Crystal; Case; Method; Remark; Minimum removal energy over the sites sampled, any ligands coming from the surface [eV]
HBr/Si(100) at a coverage of 3.4 HBr per nm², starting from the clean p(2×2) buckled-dimer surface; removal of one surface atom as SiBr4(g), simulation cell with a 1.18 nm² cross-section parallel to the surface; RPBE//r²SCAN+rVV10; "not checked against measurements; an upper bound"; 5.71
bare Al(100) following chlorine adsorption, 9.4 × 10¹⁴ cm⁻² Cl added; removal of one surface atom as AlCl3(g), simulation cell with a 1.27 nm² cross-section parallel to the surface; RPBE//r²SCAN+rVV10; "not checked against measurements; a rebuilt layer, which a real surface needn't reach; an upper bound"; 0.04
initially bare Cu(110), after adsorbing 11.2 Cl per nm²; removal of one surface atom as Cu(g), 0.72 nm² cell; RPBE//r²SCAN+rVV10; "not checked against measurements; a rebuilt layer, which a real surface needn't reach; an upper bound"; 3.05
restructured, fluorinated β-Ga2O3(010) surface bearing terminal and bridging fluorine, after uptake of 5.8 HF molecules per nm²; removal of one surface atom as H2O(g), simulation cell with a 1.37 nm² cross-section parallel to the surface; rev-vdW-DF2//r²SCAN+rVV10; "not checked against measurements; a rebuilt layer, which a real surface needn't reach; an upper bound"; 1.24
clean (110) surface of rutile-phase TiO2 following HCl adsorption to a coverage of 1.7 molecules/nm²; removal of one surface atom as H2O(g), simulation cell with a 1.15 nm² cross-section parallel to the surface; RPBE//r²SCAN+rVV10; "not checked against measurements; an upper bound; sensitive to the slab's thickness"; 2.08
rearranged form of α-cristobalite SiO2(101) with NH2, after replacing 4.9 NH2 per nm² by Cl; removal of one surface atom as SiCl4(g), simulation cell with a 1.63 nm² cross-section parallel to the surface; rev-vdW-DF2//r²SCAN+rVV10; "not checked against measurements; an upper bound; the surface is metastable, as it has a lower form"; 12.37
rearranged configuration of clean monoclinic HfO2(001) after HF adsorption at 11.4 molecules/nm²; removal of one surface atom as H2O(g), simulation cell with a 1.05 nm² cross-section parallel to the surface; r²SCAN+rVV10; "not checked against measurements; a rebuilt layer, which a real surface needn't reach; an upper bound"; 1.02
initially bare TiN(100), after replacing 8.4 N per nm² by 2 O each; removal of one surface atom as TiO2(g), simulation cell with a 0.71 nm² cross-section parallel to the surface; r²SCAN+rVV10; "not checked against measurements; a rebuilt layer, which a real surface needn't reach; an upper bound"; 10.17
rearranged form of amorphous Al2O3 with OH, after replacing 3.6 OH per nm² by Br; removal of one surface atom as AlBr3(g), 1.11 nm² cell; rev-vdW-DF2//r²SCAN+rVV10; "not checked against measurements; a rebuilt layer, which a real surface needn't reach; an upper bound; one patch of a glass that a learned potential made"; 5.69
HF/Ge(100) at a coverage of 4.7 HF per nm², starting from the clean p(2×2) buckled-dimer surface; removal of one surface atom as GeF4(g), simulation cell with a 1.28 nm² cross-section parallel to the surface; RPBE//r²SCAN+rVV10; "not checked against measurements; a rebuilt layer, which a real surface needn't reach; an upper bound"; 1.56
Si0.5Ge0.5(100)-(2×1), with one H on each dimer atom, after replacing 6.5 H per nm² by Br; removal of one surface atom as SiBr4(g), 1.23 nm² cell; r²SCAN+rVV10; "not checked against measurements; an upper bound; one random arrangement of the alloy"; 4.16
(111)-oriented bixbyite-phase In2O3 with HCl adsorbed on its previously bare surface at an areal density of 1.7 nm⁻²; removal of one surface atom as H2O(g), simulation cell with a 1.78 nm² cross-section parallel to the surface; r²SCAN+rVV10; "not checked against measurements; an upper bound"; 2.77
initially bare InP(110), after adsorbing 2.7 Cl per nm²; removal of one surface atom as PCl3(g), 1.47 nm² cell; r²SCAN+rVV10; "not checked against measurements; a rebuilt layer, which a real surface needn't reach; an upper bound"; 4.62
initially bare AlN(10-10), after adsorbing 6.5 H per nm²; removal of one surface atom as NH3(g), 0.93 nm² cell; rev-vdW-DF2//r²SCAN+rVV10; "not checked against measurements; an upper bound"; 5.70
initially unpassivated NiAl(110) with iodine adsorbed to an areal density of 8.7 atoms/nm²; removal of one surface atom as Ni(g), simulation cell with a 0.92 nm² cross-section parallel to the surface; r²SCAN+rVV10; "not checked against measurements; a rebuilt layer, which a real surface needn't reach; an upper bound"; 5.34